First-principles data

When a sheet of rhombohedral Sb2SSeTe (R3m) (2-layer) is calculated with PBE+D3(BJ) (remark: doubtful), the ionization energy is 5.62 eV.

We ran PBE+D3 on chalcopyrite cadmium silicon arsenide (I-42d) and found that its formation energy is -0.15 eV per atom. Experiment gives it a formation enthalpy of -74.5 kJ/mol.

We ran DFT (PBEsol) on the (100) facet of orthorhombic Mn2RuGe (Ama2) (4.1 Å thick) and found that its mean distance to the nearest neighbour is 2.473 Å, its distance between the film's outermost nuclei is 2.636 Å and its shortest distance between two atoms is 2.421 Å.

When tetragonal In2AsP (P-4m2) is calculated with r2SCAN meta-GGA, the highest zone-centre vibration of the computed cell is 308.6 cm⁻¹ and the energy of mixing from InAs and InP in the F-43m structure is 5.529 meV/atom.

When the (110) facet of zircon (ZrSiO4) (4.7 Å thick) is calculated with PBE0@PBE, the ionization energy is 9.43 eV.

We ran DFT (PBE) on arsenic at the selenium position in a sheet of SnSSe (8.33% As-doped) (remark: doubtful) and found that its work function is 5.81 eV.

We ran HSE03 on a sheet of Al4InGaSe6 (remark: doubtful) and found that its ionization energy is 6.34 eV.

We ran DFT (PBE) on trigonal Si3As4 (P31c) (remark: doubtful: it includes the strain energy of another functional's geometry) and found that its formation energy is 0.13 eV per atom.

When TiMoS2Te2 (P3m1) is calculated with PBE+D2, the density of states within about 0.4 eV of the Fermi level is 0.445 states/eV per atom.

We ran PET-OMAD-S+D3(BJ) (machine-learned potential) on rhombohedral CdZn4S4Te (R3m) and found that its shear modulus (Hill average) is 23.44 GPa, its Young's modulus (Hill average) is 63.20 GPa, its elastic constant C11 is 100.5 GPa, its elastic constant C12 is 54.62 GPa, its elastic constant C13 is 47.10 GPa and its elastic constant C33 is 127.1 GPa.

We ran DFT (PBEsol) on the (110) facet of cubic calcium sulfate (F-43m) (9.0 Å thick) and found that its ionization energy is 6.65 eV.

We ran DFT (PBE) on the (11-20) facet of rhombohedral IrNi3 (R-3m) (7.8 Å thick) and found that its magnetic moment is 0.60 μB per atom.

We ran PET-OMat-S (machine-learned potential) on the (001) facet of monoclinic MnFe2Co2 (C2/m) (4.4 Å thick) and found that its surface energy is 2.75 J/m².

We ran SevenNet-0 (machine-learned potential) on a neutral silicon vacancy (site 1 of 2) in tetragonal LuSi2TaO8 (I-4) (24-atom supercell, referenced to the pure elements) and found that its formation energy is 12.71 eV.

When trigonal InAuSb2 (P3m1) is calculated with DFT (PBEsol), the volume is 31.0 Å³ per atom.

When a neutral O vacancy (next to 4 Mg and 2 Zn) in Mg3ZnO4 (Pm-3m) (32-atom cell) is calculated with HSE06@PBE, the calculated widest gap near the Fermi level is 3.118 eV and the calculated gap between filled and empty levels is 3.118 eV.